Calculated properties

With r²SCAN, we obtain for K3LiZn2H8 (space group P-3m1) a V/N of 14.3 Å3/atom.